amorphous indium gallium zinc oxide with an atomic ratio of In:Ga:Zn = 4:1:1, In atom (bonded to 5 O at 2.04 to 2.19 Å), defect-free, quenched sample 7
functional: r2SCAN meta-GGA
remark: such values missed their lab check, which had only other elements; a learned potential made the glass
¹¹⁵In nuclear quadrupole coupling constant (C_Q): 166 MHz
asymmetry parameter η of the electric field gradient tensor: 0.70

amorphous In-Zn oxide (In:Zn = 5:1), In atom (with a share of the trapped electrons; neighbours O at 2.06, 2.22, 2.23 and 2.37 Å; nearest metal In at 2.93 Å; 1.95 Å from the defect) at an O vacancy holding one H (charge -1; as H on metal; the missing O was bonded to 3 In; nearest metals In at 1.7 Å, In at 1.9 Å, In at 2.3 Å, Zn at 3.0 Å and In at 3.8 Å)
functional: LAK on r2SCAN geometries
remark: such values missed their lab check, which had only other elements; a learned potential made the glass; it may ionize in a larger cell; metals trap two of the electrons, and in HSE06 such forms are almost never as stable as charge +1
¹¹⁵In nuclear quadrupole coupling constant (C_Q): -197 MHz
asymmetry parameter η of the electric field gradient tensor: 0.84

amorphous In-Zn oxide (In:Zn = 2:1), In atom (bonded to 6 O; 3.72 Å from the defect) at interstitial H (charge +1; as a hydroxyl; nearest metals In at 2.6 Å, In at 2.6 Å, In at 2.9 Å, In at 3.4 Å and In at 3.5 Å)
functional: HSE06 on r2SCAN geometries
remark: such values missed their lab check, which had only other elements; a learned potential made the glass; the sign means little, as η is near 1
¹¹⁵In nuclear quadrupole coupling constant (C_Q): -292 MHz

amorphous In-Ga oxide (In:Ga = 2:1), In atom (bonded to 7 O; 3.99 Å from the defect) at interstitial H (charge -1; as H on metal; nearest metals In at 1.8 Å, In at 1.8 Å, Ga at 3.0 Å, Ga at 3.1 Å and In at 3.3 Å)
functional: r2SCAN meta-GGA
remark: such values missed their lab check, which had only other elements; a learned potential made the glass; usually not the lowest form at this charge
¹¹⁵In nuclear quadrupole coupling constant (C_Q): -146 MHz
asymmetry parameter η of the electric field gradient tensor: 0.75

amorphous In-Ga oxide (In:Ga = 3:1), In atom (bonded to 5 O; 3.41 Å from the defect) at an O vacancy (charge 0; the missing O was bonded to 2 In and 1 Ga; nearest metals In at 1.9 Å, In at 2.1 Å, Ga at 2.1 Å, In at 3.4 Å and In at 3.5 Å)
functional: LAK on r2SCAN geometries
remark: such values missed their lab check, which had only other elements; a learned potential made the glass; it may ionize in a larger cell
¹¹⁵In nuclear quadrupole coupling constant (C_Q): 143 MHz